r2SCAN meta-GGA run on scandium zirconium nitride ScZr4N4 (space group I4/m, tetragonal), neutral V(N), at the N-rich extreme finished: E_form = 3.9 eV